Calculated properties

Crystal  Symmetry  Case  Functional  Result
C12H18N8O2  P-1  -  HSE06  calculated direct band gap 5.11 eV; calculated band gap with SOC 5.06 eV
HgKLiTe2  I-4m2  -  HSE06  calculated band gap E_g 1.34 eV
BiCoSbO6  P42nm  121Sb Mössbauer spectrum  r2SCAN  Sb Mössbauer isomer shift with respect to InSb 7.63 mm/s; quadrupole coupling eQV_zz at the Sb site 2.18 mm/s; electric field gradient (EFG) V_zz at antimony nuclei -4.96 ×10²¹ V/m²; EFG asymmetry parameter η at the Sb site 0.53
BiMgPSr2  Cmc2_1  -  r2SCAN  r2SCAN E_g w/o SOC 1.14 eV
Hf2RhTa2  I4/mmm  -  r2SCAN  lightness (L*) 78; CIE 1976 a* coordinate 3; b* coordinate in CIELAB colour space 0.00; CIELAB chroma C* 3
Y5CuW8O32  C2  -  r2SCAN  energy above the convex hull 0.0 meV per atom; crystal binding energy relative to isolated atoms 6.66 eV/atom; density 7.22 g/cc; spin-orbit-corrected formation energy per atom -2.754 eV/atom
CaNb4O11  P6_322  -  r²SCAN shifted to the HSE06 gap  refractive index in the long-wavelength limit 2.23; ε_inf 4.98; RI at 589 nm 2.31; double refraction at long wavelengths 0.074; birefringence (λ = 589 nm) 0.085; V-number 21
Ru5Si4Zn  P4/mmm  -  r2SCAN  real dielectric function ε_1(633 nm) 2.7; absorptive part ε_2 of the complex permittivity for 633 nm light 9.5